Within vdW-DF-cx, PtNiTe₄ (space group P2/m) is found to have a volume of 23.3 Å³/atom.
Within HSE06, TaV₂N₃ (space group P31m) is found to have a volume of 11.1 Å³/atom.